Simulation summary

ordered Hf1.5Ti0.5Pd (P4mm) by MACE-MPA-0 (machine-learned potential) → arithmetic mean of the Voigt and Reuss shear moduli 51.02 GPa, Young's modulus (Voigt–Reuss–Hill average) 136.6 GPa, C11 207.2 GPa, C12 85.11 GPa, C13 126.3 GPa, C33 180.5 GPa
ordered Sn0.5Ge0.4Si0.1 (I-4) by MACE-MPA-0 (machine-learned potential) → arithmetic mean of the Voigt and Reuss shear moduli 20.87 GPa, Young's modulus (Voigt–Reuss–Hill average) 55.70 GPa, C11 80.11 GPa, C12 42.34 GPa, C13 46.38 GPa, C33 75.24 GPa